1. a-InGaZnO4 model prepared by cooling at 270 K/ps, O atom (bonded to 1 In, 1 Ga and 2 Zn; 3.26 Å from the defect) at interstitial H (charge -1; as a hydroxyl; nearest metals Zn at 2.4 Å, Zn at 2.4 Å, In at 2.5 Å, Ga at 2.6 Å and In at 2.6 Å): r²SCAN (remark: such values missed their lab check; a learned potential made the glass; metals trap two of the electrons, and in HSE06 such forms are almost never as stable as charge +1) NQCC C_Q for ¹⁷O -3.49 MHz, asymmetry parameter η of the electric field gradient tensor 0.87